Computed values

DFT (r2SCAN) predicts that chromium selenide bromide (space group I41md) has a density ρ of 4.95 g cm⁻³ and an E_coh of 3.40 eV atom⁻¹.
DFT (r2SCAN) gives LiRuB (space group Fddd) a B_0 of 147 GPa.